First-principles data

| Compound | Symmetry | Theory | Magnetic moment [μB/atom] |
|---|---|---|---|
| monoclinic PuSbO₅ | C2/c | r²SCAN | 0.00 |
| rhombohedral MnPbLi₂I₆ | R3 | r2SCAN+U+rVV10 | 0.00 |